First-principles data

Im-3m W(110)/Cmc21 Si2N2O(110) stack; r²SCAN+rVV10 with HSE06 band edges (remark: this method failed a lab check: a barrier's change between two metals on one substrate); Schottky barrier Φ_n 3.57 eV; Schottky barrier Φ_p 3.08 eV